DFT results

gas-phase dissociative electron attachment e⁻ + Ga(O)Me → GaMe + O⁻ by r²SCAN-D4//ωB97X-D3(BJ) (remark: not checked against measurements) → thermodynamic threshold energy at 0 K 3.10 eV
low-density non-crystalline InGaZnO<sub>4</sub> (mass density 5.53 g/cm³), O atom (neighbours Ga at 1.80 Å (which has 4 O), Zn at 1.95 Å (4 O), In at 2.08 Å (3 O); 1.72 Å from the defect) at an O vacancy (charge 0; the missing O was bonded to 3 In and 1 Ga; nearest metals In at 2.2 Å, Ga at 2.2 Å, In at 2.4 Å, In at 2.8 Å and In at 3.0 Å), 1 eV broadening, energy scale calibrated to ZnO's measured peak by r²SCAN with half a core hole (remark: not checked against measurements; a learned potential made the glass) → absolute height of the 1st of 2 peaks in the oxygen K-edge absorption spectrum 1.27 Mb, σ<sub>peak</sub> (O K-edge, 2nd of 2 peaks) 0.70 Mb
clean bixbyite In<sub>2</sub>O<sub>3</sub>(111), reaction In* + BBr3(g) → [1 B in In's place]* + InBr3(g) at a top In atom (originally bonded to 5 O), 1.78 nm² cell by r²SCAN+rVV10 (remark: not checked against measurements) → calculated reaction energy of the conversion reaction -0.88 eV
Ti_Nb defect 1.2 Å beneath the Si-terminated (10-12) surface of NbSi<sub>2</sub> by rev-vdW-DF2 → Ti z-coordinate relative to the top atoms of the clean slab (positive towards vacuum) -1.17 Å, deviation of the titanium atom from the regular lattice position 0.02 Å, Ti–Si nearest-neighbour distance 2.56 Å, net charge on titanium (Bader partitioning) 1.14 e, maximum atomic displacement d<sub>max</sub> in the host 0.04 Å
monoclinic P21/c ZrO<sub>2</sub> with 3.12% Si substitution on the cation sublattice and 1.56% uncompensated vacancies on the O sublattice, stress-free, one quasi-random Zr31SiO63 cell by r2SCAN (remark: not checked against measurements) → total energy difference with respect to the polar Pca2_1 polymorph -32.3 meV per formula unit
reaction PtI<sub>4</sub>(g) → PtI<sub>3</sub>(g) + I(g) by PBE0-D3(BJ)//ωB97X-D3(BJ) (remark: not checked against measurements) → BDE at 0 K 1.25 eV
otherwise bare GaN(10-10), reaction H* + H* → H2(g) (recombinative desorption) at two top atoms that surface each other across a trough (Ga-H and N-H), 1.32 nm² cell by HSE06-D3(BJ)//r²SCAN+rVV10 (remark: r2SCAN+rVV10 missed its lab check on barriers) → energy barrier 1.46 eV, reverse barrier from the adsorbed products 0.13 eV, overall activation energy, largest rise from any state to a later one, with desorption included 1.52 eV
N vacancy near the interface of Si<sub>3</sub>N<sub>4</sub> deposited on the polar faces of GaN, 6.0 Å into the GaN from interface 2, the N face, (000-1), of GaN against Si3N4, at a site bonded to 4 Ga by HSE06 (remark: one site in one model) → net spin moment, q = +2 1 Bohr magnetons, nearest Ga–Ga spacing across the vacancy for q = +2 3.44 Å, maximum Hirshfeld spin moment on a single atom (Ga), charge state +2 0.15 Bohr magnetons
electron-induced cleavage of a free CHF<sub>2</sub>OCH<sub>3</sub> molecule into neutral CHF<sub>2</sub>O, the CH<sub>3</sub>⁺ fragment ion and 2 outgoing electrons, parent molecule: difluoromethyl methyl ether by PBE0-D3(BJ)//ωB97X-D3(BJ) → thermodynamic threshold energy at 0 K 13.73 eV
Cl dopant at the O site of amorphous In-Zn-O with cation ratio In:Zn = 5:1, at an O site originally bonded to In at 2.10 Å, In at 2.11 Å, In at 2.15 Å, Fermi level at the conduction band minimum, against ½Cl2 and ½O2 by HSE06 (remark: a learned potential made the glass; not checked against measurements; one site in one model; may include the glass's own relaxation) → energy of formation for charge state +1 0.93 eV
H-occupied O vacancy in amorphous In-Zn oxide with In:Zn = 1:3 by HSE06 (relaxed in HSE06) (remark: a learned potential made the glass; not checked against measurements) → standard deviation over sites of the reaction energy per H for filling the vacancy from H<sub>2</sub> gas, charge state 0 empty and +1 filled, Fermi level at the CBM 0.28 eV, standard deviation over sites of the reaction energy per H for filling the vacancy from H<sub>2</sub> gas, charge state +2 empty and +1 filled, Fermi level at the CBM 0.39 eV
Si (space group Fd-3m), ordered alloy with Ga substituting for 1 of 16 Si atoms, neutral Si15Ga cell of symmetry F-43m, in tension along [111], other stresses relaxed by r2SCAN → strain energy at 15% tensile strain 196.6 meV/atom, strain energy at 17.5% tensile strain 258.1 meV/atom, strain energy at 20% tensile strain 321.3 meV/atom, strain energy at 22.5% tensile strain 383.6 meV/atom